Simulation summary

Bi-doped m-ZrO2 (P21/c), 18.8 cat% Bi, with 4.69% compensating O vacancies, fully relaxed, single Zr26Bi6O61 SQS by r2SCAN+rVV10 (remark: not checked against measurements) -> Hill bulk modulus 138 GPa, Hill shear modulus 72 GPa
tetragonal P42/nmc Hf0.5Zr0.5O2 with Y and W substituting 12.5% and 6.25% of the cations, respectively, fully relaxed, single Hf13Zr13Y4W2O64 SQS by r2SCAN+rVV10 (remark: not checked against measurements; the tetragonal cell is distorted, and is tetragonal only on average) -> Hill bulk modulus 125 GPa, Hill shear modulus 58 GPa
Cr-doped m-ZrO2 (P21/c), 12.5 cat% Cr, with 3.12% compensating O vacancies, fully relaxed, single Zr28Cr4O62 SQS by r2SCAN+rVV10 (remark: not checked against measurements) -> Hill bulk modulus 160 GPa, Hill shear modulus 90 GPa
polar orthorhombic (Pca21) ZrO2 with Y on 12.5% of the cation sites, Ce on 6.25% of the cation sites and compensating vacancies on 3.12% of the O sites, stress-free, one quasi-random Zr26Y4Ce2O62 cell by DFT-r2SCAN (remark: not checked against measurements; the polar phase is strongly distorted) -> Hill bulk modulus 190 GPa, Hill shear modulus 84 GPa
tetragonal (P42/nmc) ZrO2 with Ce on 9.38% of the cation sites, stress-free, one quasi-random Zr29Ce3O64 cell by r2SCAN+rVV10 (remark: not checked against measurements) -> Hill bulk modulus 190 GPa, Hill shear modulus 75 GPa
polar orthorhombic (Pca21) HfO2 with Al on 3.12% of the cation sites, Gd on 3.12% of the cation sites and compensating vacancies on 1.56% of the O sites, stress-free, one quasi-random Hf30AlGdO63 cell by DFT-HSE06 (remark: not checked against measurements) -> Hill bulk modulus 200 GPa, Hill shear modulus 104 GPa
polar orthorhombic ZrO2 (space group Pca2_1) with 6.25% of the cations replaced by Gd and 6.25% by Ta, fully relaxed, single Zr28Gd2Ta2O64 SQS by DFT-r2SCAN (remark: not checked against measurements) -> Hill bulk modulus 198 GPa, Hill shear modulus 102 GPa
polar orthorhombic (Pca21) ZrO2 with Y on 6.25% of the cation sites and F on 3.12% of the anion sites, fully relaxed, single Zr30Y2O62F2 SQS by DFT-r2SCAN (remark: not checked against measurements) -> Hill bulk modulus 200 GPa, Hill shear modulus 102 GPa
monoclinic (P21/c) HfO2 with Y on 12.5% of the cation sites, Ti on 6.25% of the cation sites and compensating vacancies on 3.12% of the O sites, stress-free, one quasi-random Hf26Y4Ti2O62 cell by r2SCAN+rVV10 (remark: not checked against measurements) -> Hill bulk modulus 165 GPa, Hill shear modulus 90 GPa
Hf0.5Zr0.5O2 in the monoclinic P21/c phase with cation-site fractions of 12.5% Y and 6.25% Ge and a compensating O-site vacancy fraction of 3.12%, fully relaxed, single Hf13Zr13Y4Ge2O62 SQS by r2SCAN+rVV10 (remark: not checked against measurements) -> Hill bulk modulus 154 GPa, Hill shear modulus 84 GPa
polar orthorhombic (Pca21) Hf0.5Zr0.5O2 with Ce on 9.38% of the cation sites, stress-free, one quasi-random Zr15Hf14Ce3O64 cell by DFT (LDA) (remark: not checked against measurements) -> Hill bulk modulus 229 GPa, Hill shear modulus 106 GPa
(Zn, Mo) co-doped monoclinic ZrO2 (P21/c) with 3.12% Zn and 3.12% Mo on the cation sites, fully relaxed, single Zr30ZnMoO64 SQS by r2SCAN+rVV10 (remark: not checked against measurements) -> Hill bulk modulus 159 GPa, Hill shear modulus 88 GPa